At the LDA level, double perovskite Ba2MnMoO6 shows a R(58.4 nm) from TDDFT of 20.48 %, a R(30.4 nm) from TDDFT of 1.57 %, a 1/α at 58.4 nm (TDDFT) of 4.3 nm and a 1/α at 30.4 nm (TDDFT) of 15.2 nm.
According to r²SCAN, orthorhombic ScAl2B6 (space group Pbam, #55) has a R(58.4 nm) from TDDFT of 29.5 %, a R(30.4 nm) from TDDFT of 1.43 %, a 1/α at 58.4 nm (TDDFT) of 12.8 nm and a 1/α at 30.4 nm (TDDFT) of 14.9 nm.
At the r²SCAN level, wurtzite zinc oxide (space group P6_3mc, #186) shows a R(58.4 nm) from TDDFT of 4.6 %, a R(30.4 nm) from TDDFT of 0.58 %, a 1/α at 58.4 nm (TDDFT) of 16.0 nm and a 1/α at 30.4 nm (TDDFT) of 18.3 nm.
At the r²SCAN level, B2 YIr (space group Pm-3m) shows a R(58.4 nm) from TDDFT of 3.5 %, a R(30.4 nm) from TDDFT of 2.71 %, a 1/α at 58.4 nm (TDDFT) of 12.3 nm and a 1/α at 30.4 nm (TDDFT) of 15.5 nm.
According to LDA, orthorhombic V5GaC2 (space group Immm, #71) has a R(58.4 nm) from TDDFT of 17.7 %, a R(30.4 nm) from TDDFT of 0.70 %, a 1/α at 58.4 nm (TDDFT) of 9.0 nm and a 1/α at 30.4 nm (TDDFT) of 14.4 nm.
According to r²SCAN, monoclinic SrCoRuO5 (space group P2_1/c, #14) has a R(58.4 nm) from TDDFT of 6.34 %, a R(30.4 nm) from TDDFT of 1.62 %, a 1/α at 58.4 nm (TDDFT) of 8.7 nm and a 1/α at 30.4 nm (TDDFT) of 15.2 nm.
At the r²SCAN level, cubic Ga2TcCl6 (space group Fm-3m, #225) shows a R(58.4 nm) from TDDFT of 8.6 %, a R(30.4 nm) from TDDFT of 0.19 %, a 1/α at 58.4 nm (TDDFT) of 11.7 nm and a 1/α at 30.4 nm (TDDFT) of 62.7 nm.
At the LDA level, tetragonal V3B2 (space group P4/mbm, #127) shows a R(58.4 nm) from TDDFT of 33.3 %, a R(30.4 nm) from TDDFT of 0.47 %, a 1/α at 58.4 nm (TDDFT) of 7.2 nm and a 1/α at 30.4 nm (TDDFT) of 17.7 nm.
According to r²SCAN, MgIrBr6 (space group C2) has a R(58.4 nm) from TDDFT of 7.1 %, a R(30.4 nm) from TDDFT of 0.39 %, a 1/α at 58.4 nm (TDDFT) of 14.1 nm and a 1/α at 30.4 nm (TDDFT) of 75.2 nm.
At the r²SCAN level, EuAl2S4 (space group Fddd) shows a R(58.4 nm) from TDDFT of 5.4 %, a R(30.4 nm) from TDDFT of 0.35 %, a 1/α at 58.4 nm (TDDFT) of 20.7 nm and a 1/α at 30.4 nm (TDDFT) of 79.3 nm.
At the r²SCAN level, monoclinic BaZnMoF7 (space group P2_1/c, #14) shows a R(58.4 nm) from TDDFT of 10.68 %, a R(30.4 nm) from TDDFT of 0.78 %, a 1/α at 58.4 nm (TDDFT) of 6.4 nm and a 1/α at 30.4 nm (TDDFT) of 15.7 nm.